{"compound": "pristine TiN(100)", "system": "reaction Ru(chd)(CO)3 → C9H7O3Ru* + H* (by C-H scission, on the surface's metal atoms; Ru(chd)(CO)3 = tricarbonyl(1,3-cyclohexadiene)ruthenium) at a full inhibitor layer of ethanol (bound by EtOH → C2H5O* + ½ H2; 6.7 per nm²), 1.78 nm² supercell, gas pressure 10 Pa", "method": "transition-state theory on optB88-vdW//r²SCAN+rVV10", "remark": "not checked against measurements; from a constrained structure, not a true saddle; its electronic state is in doubt; the final products' energy is unknown; with estimated vibrations", "log10 of the net rate per site in s⁻¹ at 150 °C, ignoring competing reactions": -37.8, "log10 of the net rate per site in s⁻¹ at 250 °C, ignoring competing reactions": -30.9, "log10 of the net rate per site in s⁻¹ at 350 °C, ignoring competing reactions": -26.2}
{"compound": "bare tungsten(110)", "system": "reaction [C6H5N]H* + Al(iBu)3 → [C6H5N]Al(iBu)2* + isobutane (Al(iBu)3 = triisobutylaluminium) at a full inhibitor layer of aniline (bound by aniline → C6H6N* + ½ H2; 2.7 per nm²), 1.48 nm² supercell, gas pressure 10 Pa", "method": "transition-state theory on rev-vdW-DF2//r²SCAN+rVV10", "remark": "not checked against measurements; with estimated vibrations", "Arrhenius activation energy for reaction from the adsorbed state (250 °C) [eV]": 1.09, "log10 k_fwd (k_fwd in s⁻¹, adsorbed reactant) at 250 °C": 2.6, "log10 of the backward rate constant (s⁻¹) at 250 °C": -2.7, "E_a,des of the gaseous product at 250 °C (Arrhenius) [eV]": 0.60, "base-10 logarithm of the product desorption rate constant in s⁻¹ at 250 °C": 10.5, "log10 of the fraction of impinging molecules that react at 250 °C": -5.9}
{"compound": "bare ruthenium(0001)", "system": "reaction Ru(EtCp)2 → C14H17Ru* + H* (by C-H scission; Ru(EtCp)2 = bis(ethylcyclopentadienyl)ruthenium) at a full inhibitor layer of benzenethiol (bound by PhSH → C6H5S* + ½ H2; 1.9 per nm²), 1.57 nm² supercell, gas pressure 10 Pa", "method": "transition-state theory on rev-vdW-DF2//r²SCAN+rVV10", "remark": "not checked against measurements; the inhibitors move aside, over an unknown barrier; with estimated vibrations", "Arrhenius activation energy for reaction from the adsorbed state (250 °C) [eV]": 0.87, "log10 k_fwd (k_fwd in s⁻¹, adsorbed reactant) at 250 °C": 4.4, "log10 of the backward rate constant (s⁻¹) at 250 °C": 11.6, "log10 of the fraction of impinging molecules that react at 250 °C": -8.3}
{"compound": "amorphous Al2O3 film surface with an areal OH density of 7.2/nm²", "system": "reaction O-H* + MoO2(acac)2 → O-MoO2(acac)* + Hacac (MoO2(acac)2 = bis(acetylacetonato)dioxomolybdenum) at a full inhibitor layer of acetylacetone (enol) (bound by Hacac + OH* → C5H7O2* + H2O; 3.6 per nm²), less one molecule per cell,, simulation cell cross-section 1.11 nm²", "method": "r²SCAN+rVV10", "remark": "not checked against measurements; one patch of a glass that a learned potential made; the inhibitors move aside, over an unknown barrier; the slab has a lower form", "energy of the adsorbed products relative to the separated reactants [eV]": -0.41, "ΔE, separated reactants → separated products [eV]": 0.09}
{"compound": "amorphous HfO2 with 6.7 OH per nm²", "system": "reaction O-H* + Si3H8 → O-SiH(SiH3)2* + H2, 1.19 nm² cell, gas at 10 Pa", "method": "transition-state theory on optB88-vdW//r²SCAN+rVV10", "remark": "r2SCAN+rVV10 missed its lab check on sticking probabilities; one patch of a glass that a learned potential made", "log10 of the net rate per site in s⁻¹ at 150 °C, ignoring competing reactions": -4.2, "log10 of the net rate per site in s⁻¹ at 250 °C, ignoring competing reactions": -3.7, "log10 of the net rate per site in s⁻¹ at 350 °C, ignoring competing reactions": -3.4, "log10 of the net rate per site in s⁻¹ at 450 °C, ignoring competing reactions": -3.2}
{"compound": "methylated amorphous SiO2 as a model for SiOCH, with 2.8 Si–CH3 nm⁻² and 1.4 OH nm⁻²", "system": "reaction O-[C3H9Si]* + Ni(dmap)2 → O-Ni(dmap)* + [C3H9Si]dmap (Ni(dmap)2 = bis(1-dimethylamino-2-propoxo)nickel) at a full inhibitor layer of (dimethylamino)trimethylsilane (bound by SiMe3(NMe2) + H* → SiC3H9* + C2H7N; 0.7 per nm²), 1.45 nm² supercell, gas pressure 10 Pa", "method": "transition-state theory on optB88-vdW//r²SCAN+rVV10", "remark": "not checked against measurements; an unconfirmed saddle; one patch of a glass that a learned potential made; the slab may have a lower form; with estimated vibrations", "log10 k_fwd (k_fwd in s⁻¹, adsorbed reactant) at 250 °C": -8.4}
{"compound": "bare Cu(111)", "system": "reaction C12H28NSi* → CH2* + C11H26NSi* at a full inhibitor layer of (dimethylamino)dimethyl(octyl)silane (bound by SiMe2(nOct)(NMe2) → SiC12H28N* + ½ H2; 1.3 per nm²), 1.48 nm² cell", "method": "transition-state theory on r²SCAN+rVV10", "remark": "this method missed its lab check on layers' densities and losses; counts from a higher form of the layer; no saddle was found; with estimated vibrations", "log10 of the site-normalized forward reaction rate in s⁻¹ at 250 °C, treating the reaction as irreversible": -1.0}
{"compound": "amorphous InGaZnO4 film surface with an areal OH density of 6.9/nm²", "system": "methoxo(methyl)bis(methylcyclopentadienyl)hafnium adsorbed, 1.16 nm² supercell, gas pressure 10 Pa", "method": "transition-state theory on HSE06-D3(BJ)//r²SCAN+rVV10", "remark": "not checked against measurements; one patch of a glass that a learned potential made; the slab has a lower form", "log₁₀ of the equilibrium fractional surface coverage of the undissociated molecule at 250 °C, reactions excluded": -3.5}